1. V4CaSr3O12 (Cm): r2SCAN+U distance between the nearest vanadium and oxygen atoms 1.80 angstrom, distance between the nearest calcium and oxygen atoms 2.52 angstrom, distance between the nearest strontium and oxygen atoms 2.59 angstrom
2. C16H40Br6Mg4O5 (I-4): r2SCAN+rVV10 shifted to the HSE06 gap ordinary refractive index at 589 nm 1.60, index of refraction for c-polarized light (589 nm) 1.61
3. GaKSiO4 (P31c): r²SCAN average volume of potassium atoms by Bader partitioning 19.7 Å^3, average volume of gallium atoms by Bader partitioning 8.7 Å^3, average volume of silicon atoms by Bader partitioning 2.8 Å^3, average volume of oxygen atoms by Bader partitioning 17.4 Å^3
4. Ba3SiAs4 (Pnma): r2SCAN+rVV10 average volume of barium atoms by Bader partitioning 28.4 Å^3, average volume of silicon atoms by Bader partitioning 14.7 Å^3, average volume of arsenic atoms by Bader partitioning 34.2 Å^3
5. Bi2B8O15 (P-1): r²SCAN splitting of the top two valence bands 0.20 eV
6. MnCo3Ge2 (P-3m1): r²SCAN distance between the nearest cobalt and germanium atoms 2.40 angstrom, distance between the nearest manganese and cobalt atoms 2.47 angstrom
7. bcc Fe: r²SCAN reflectivity at 450 nm 47 %, reflectivity at 550 nm 51 %, reflectivity at 633 nm 52 %, reflectivity at 650 nm 52 %
8. BaBiBSe4 (P21/m): r2SCAN+rVV10 Bi quadrupolar coupling constant CQ (absolute value) 235 MHz, Bi NQR frequency ν_NQR (highest line) 38.8 MHz, electric field gradient Vzz at B 0.34 ×10²¹ V/m², asymmetry parameter η of the B EFG tensor 0.86, B quadrupolar coupling constant CQ (absolute value) 0.330 MHz, B NQR frequency ν_NQR (highest line) 0.184 MHz
9. Cs3Ge2S4 (C2/c): r2SCAN+rVV10 distance between the nearest germanium and sulfur atoms 2.22 angstrom, distance between the nearest cesium and sulfur atoms 3.50 angstrom
10. USr2K3Te6 (C2/m): r2SCAN+rVV10 electric field gradient Vzz at Sr 1.15 ×10²¹ V/m², asymmetry parameter η of the Sr EFG tensor 0.17, Sr quadrupolar coupling constant CQ (absolute value) 8.48 MHz, Sr NQR frequency ν_NQR (highest line) 1.41 MHz
11. Sc2RhPt9 (P4/mmm): r²SCAN C11 318 GPa, C12 185 GPa, C13 183 GPa, C33 322 GPa, C44 109 GPa, C66 117 GPa
12. CdCsP3O9 (Pnma): r²SCAN number of electrons in occupied 2p states per O atom 5.1, centre of gravity of the occupied O 2p states with respect to the top of the valence band -2.80 eV
13. Au8Mn2Mg (C2/m): r²SCAN DOS(EF) (with SOC) 0.30 per eV per atom
14. EuFr2F4 (I4/mmm): r²SCAN absolute local spin moment on Eu including SOC 6.63 Bohr magnetons, total spin magnetic moment with spin-orbit coupling 6.94 μB per formula unit
15. Cm4SiS3 (I4/mmm): r²SCAN net magnetic moment 0.00 μB per formula unit
16. AlInBa2Se5 (Cmc21): r2SCAN+rVV10 Pugh's ratio B/G 2.43, speed of longitudinal sound waves 3.51 km s⁻¹, vt 1.81 km s⁻¹, mean sound velocity vm 2.03 km s⁻¹, Debye temperature θD 198 K, minimum lattice thermal conductivity 0.43 W/mK